Calculated properties

| Crystal | Symmetry | System | Method | Result |
|---|---|---|---|---|
| CuLaS2 | P3m1 | +1.5% [0001]/[1-100] shear strain | r²SCAN+SOC | total energy per atom referenced to zero strain 0.346 meV per atom; shear stress component 0.330 GPa |
| aluminum nitride (AlN) | F-43m | -3% uniaxial deformation along [110], cell otherwise fixed | MEAM (force field) | total energy per atom referenced to zero strain 11.00 meV per atom; uniaxial stress (tension positive) -11.74 GPa |
| ordered MgSe0.5Te0.5 | R-3m | -2.4% equibiaxial strain in (0001), other strain components zero | r2SCAN | total energy per atom referenced to zero strain 12.67 meV per atom; direction-averaged in-plane stress σip (positive for tension) -3.805 GPa |
| Cu2GeSSe2 | Cmc2_1 | ε_biax = +1.2% in the (010) plane | PBEsol | total energy per atom referenced to zero strain 2.366 meV per atom; direction-averaged in-plane stress σip (positive for tension) 1.562 GPa |
| BiFTe | P6_3mc | +2% equibiaxial strain in (0001), other strain components zero | PET-MAD-S 1.6 (machine-learned potential) | total energy per atom referenced to zero strain 6.716 meV per atom; direction-averaged in-plane stress σip (positive for tension) 1.843 GPa |
| sodium zinc arsenate (NaZnAsO4) | I-4 | -1% uniaxial deformation along [100] | LDA | total energy per atom referenced to zero strain 0.173 meV per atom; uniaxial stress (tension positive) -0.375 GPa |
| Ge2PbSi8Sn | P1 | ε_biax = +2.4% in the (010) plane | r2SCAN | total energy per atom referenced to zero strain 13.35 meV per atom; direction-averaged in-plane stress σip (positive for tension) 3.768 GPa |
| CoPdNi4 | Cmmm | +1.5% biaxial strain in the (001) plane | EAM (force field) | total energy per atom referenced to zero strain 2.547 meV per atom; direction-averaged in-plane stress σip (positive for tension) 2.209 GPa |
| AsGa2InSb2 | P3m1 | ε_biax = -1.5% in the (10-10) plane | MACE-MPA-0 (machine-learned potential) | total energy per atom referenced to zero strain 3.651 meV per atom; direction-averaged in-plane stress σip (positive for tension) -1.310 GPa |
| Cd2MgS3 | Immm | +3% [010]/[001] shear strain | PET-OMat-S (machine-learned potential) | total energy per atom referenced to zero strain 2.025 meV per atom; shear stress component 1.092 GPa |
| MoNi | Pmma | +2.25% [001]/[100] shear strain | PET-MAD-S 1.6 (machine-learned potential) | total energy per atom referenced to zero strain 2.094 meV per atom; shear stress component 2.320 GPa |
| MgCdSi2As4 | I-4 | +2.4% uniaxial strain along [110] | PET-MAD-S 1.6 (machine-learned potential) | total energy per atom referenced to zero strain 3.359 meV per atom; uniaxial stress (tension positive) 1.819 GPa |
| B2GaInN4 | I-42m | +1.6% uniaxial deformation along [001], cell otherwise fixed | r2SCAN | total energy per atom referenced to zero strain 3.141 meV per atom; uniaxial stress (tension positive) 7.242 GPa |
| Cd4S2SeTe | R3m | +1.5% uniaxial deformation along [1-100] | BEEF-vdW | total energy per atom referenced to zero strain 0.659 meV per atom; uniaxial stress (tension positive) 0.593 GPa |
| ordered Sc0.75Al0.25N | I4/mmm | ε_biax = -1% in the (001) plane | r2SCAN | total energy per atom referenced to zero strain 3.244 meV per atom; direction-averaged in-plane stress σip (positive for tension) -4.630 GPa |
| wurtzite cadmium telluride | - | -0.5% uniaxial deformation along [0001] | LDA | total energy per atom referenced to zero strain 0.295 meV per atom; uniaxial stress (tension positive) -0.299 GPa |
| MnCo2Sn | Fm-3m | -3% biaxial strain in the (001) plane | PET-OMat-S (machine-learned potential) | total energy per atom referenced to zero strain 16.29 meV per atom; direction-averaged in-plane stress σip (positive for tension) -6.037 GPa |
| GaAl3SbAs3 | R3m | -3.6% uniaxial strain along [1-100] | r2SCAN | total energy per atom referenced to zero strain 11.11 meV per atom; uniaxial stress (tension positive) -4.008 GPa |
| tetragonal PbTiO3 | P4mm | +2% biaxial strain in the (110) plane, other dimensions held | PBEsol | total energy per atom referenced to zero strain 6.751 meV per atom; direction-averaged in-plane stress σip (positive for tension) 4.027 GPa |
| AsMg2Ni4P3 | Amm2 | +1.8% [100]/[001] shear strain | MACE-MPA-0 (machine-learned potential) | total energy per atom referenced to zero strain 0.026 meV per atom; shear stress component 0.051 GPa |
| GaInS3 | Cmc2_1 | -2% uniaxial deformation along [100] | r²SCAN+D3(BJ) | total energy per atom referenced to zero strain 2.994 meV per atom; uniaxial stress (tension positive) -2.182 GPa |
| Pb5Rh4Sn3 | P-43m | +2.4% uniaxial deformation along [110] | SevenNet-l3i5 (machine-learned potential) | total energy per atom referenced to zero strain 1.570 meV per atom; uniaxial stress (tension positive) 0.892 GPa |
| HgO | P3221 | +4.5% biaxial strain in the (11-20) plane, other dimensions held | rVV10 | total energy per atom referenced to zero strain 16.30 meV per atom; direction-averaged in-plane stress σip (positive for tension) 3.099 GPa |
| stannite-type Cu2HgSnTe4 | - | +2.25% [110]/[001] shear strain | LDA | total energy per atom referenced to zero strain 1.354 meV per atom; shear stress component 0.663 GPa |
| Cs3K2AuSb2 | R-3m | -1.2% biaxial strain in the (0001) plane | optB88-vdW | total energy per atom referenced to zero strain 1.595 meV per atom; direction-averaged in-plane stress σip (positive for tension) -0.525 GPa |
| CaPb2SnTe4 | P4/mmm | ε_biax = -1.2% in the (001) plane | MACE-MPA-0 (machine-learned potential) | total energy per atom referenced to zero strain 3.146 meV per atom; direction-averaged in-plane stress σip (positive for tension) -1.263 GPa |
| Al3In4P6Sb | Cm | +3% [001]/[010] shear strain | PBEsol | total energy per atom referenced to zero strain 2.901 meV per atom; shear stress component 1.280 GPa |
| Ruddlesden-Popper barium orthostannate | - | +1% uniaxial deformation along [001] | rigid-ion Morse (force field) | total energy per atom referenced to zero strain 0.787 meV per atom; uniaxial stress (tension positive) 1.507 GPa |
| As2Cd2PSbSi2 | C2 | +2% uniaxial deformation along [010], cell otherwise fixed | mBEEF | total energy per atom referenced to zero strain 2.689 meV per atom; uniaxial stress (tension positive) 1.966 GPa |
| bismuth niobate (BiNbO4) | C2/c | ε_biax = -2% in the (001) plane | r2SCAN | total energy per atom referenced to zero strain 5.910 meV per atom; direction-averaged in-plane stress σip (positive for tension) -3.838 GPa |
| tetragonal perovskite strontium hafnate | - | ε_biax = -0.75% in the (110) plane | PET-OMat-S (machine-learned potential) | total energy per atom referenced to zero strain 1.841 meV per atom; direction-averaged in-plane stress σip (positive for tension) -2.866 GPa |
| digallium pentatelluride (Ga2Te5) | I4/m | -1.2% uniaxial deformation along [001] | PET-OMAD-S (machine-learned potential) | total energy per atom referenced to zero strain 0.847 meV per atom; uniaxial stress (tension positive) -0.750 GPa |